Simulation summary

Task: estimate the GGA-PBEsol result for monoclinic GaAuNa2F6 (#12).
Answer: mean bond length between the Na site and its 4 nearest neighbours 2.289 Å